Computed values

[DFT-HSE06] zinc-blende InP (space group F-43m), Si on In's site next to interstitial H, charge +1, spin 1/2, about C3v symmetry, nucleus: P with 4 In at 2.55 to 2.56 Å, 8.67 Å from the atom with the most spin, mean of 3 alike (remark: this charge is never the stable one; the isotropic part lacks core polarization): principal ³¹P hyperfine value (smallest in size) = 22.3 MHz, principal ³¹P hyperfine value (middle in size) = 22.7 MHz, principal ³¹P hyperfine value (largest in size) = 36.2 MHz